Calculated properties

| Crystal | Space group | System | experiment | Method | Remark | Result |
|---|---|---|---|---|---|---|
| tetragonal Ga4BP5 | I-4m2, no. 119 | - | - | MGGAC | - | calculated bandgap energy 1.4 eV |
| cubic V3Re intermetallic | Fm-3m, no. 225 | - | - | r2SCAN | - | DOS near E_F (about ±0.2 eV) 0.956 states/eV per atom; Fermi velocity averaged over the Fermi surface 4.615 10⁵ m/s |
| orthorhombic Au2SiSe3 | Cmc2_1, no. 36 | - | - | r2SCAN+D3(BJ) | - | m_e* 0.35 m_0 |
| cubic double perovskite strontium aluminum tantalate | - | - | a = 7.791 Å (double perovskite) | r2SCAN | - | unit-cell parameter a 7.794 Å; D_calc 6.721 g/cm^3; mean NN distance 2.089 Å; avg. distance from Sr to its 12 NNs 2.756 Å |
| CaSr3S4 | P4/mmm | - | - | PBEsol | without LO-TO splitting | maximum zone-center phonon frequency (no LO-TO splitting) 278 1/cm |
| orthorhombic V2Fe intermetallic | Cmcm, no. 63 | same cell size and shape as Ti2Fe | - | PBEsol | - | magnetization M 0.1 μB/atom |
| tetragonal ZrGe2CuN | P4/mmm, no. 123 | - | - | HSE06 | - | lowest ω_opt(Γ) (< 0 if imaginary) -359.8 1/cm |
| β-beryllium oxide | - | uniaxial [001] strain of +1% | unstrained BeO (P63mc): band gap 10.6 eV | GLLB-SC | - | calculated direct band gap 10.87 eV |
| tetragonal zirconium gallium antimonide (Zr2GaSb3) | P-4m2, no. 115 | - | - | r2SCAN-L | - | calculated bandgap energy 0.0 eV |
| monoclinic Lu3HfPd4 intermetallic | Cm, no. 8 | uniaxial strain ∥ [001]: +1.6%, transverse dimensions constant | - | PBEsol | without LO-TO splitting | maximum zone-center phonon frequency (no LO-TO splitting) 160 1/cm |
| chalcopyrite AgTlSe2 | - | - | - | r2SCAN+SOC | doubtful: it includes the strain energy of another functional's geometry | formation enthalpy -0.2 eV/atom |
| tetragonal W2Al intermetallic | I4/mcm, no. 140 | - | - | HSE06 | - | calculated bandgap energy 0.0 eV |
| orthorhombic TaNb4Mo intermetallic | Cmmm, no. 65 | uniaxial [100] strain of +2% | - | PBEsol | - | lowest ω_opt(Γ) (< 0 if imaginary) 112.5 1/cm |
| Ag3PS4 | Pmn21 | +1% biaxial strain in the (100) plane | - | PBEsol | doubtful | ε_∞ (isotropic average) 7.853; orientationally averaged refractive index in the long-wavelength limit 2.802 |
| monoclinic CsTaOBr2Cl2 | C2, no. 5 | - | - | r2SCAN | doubtful | orientationally averaged effective hole mass (harmonic average) 1.458 m_0 |
| trigonal silver gallium thallium oxide (Ag2GaTlO4) | P-3m1, no. 164 | - | - | PBEsol | - | formation enthalpy -0.8 eV/atom |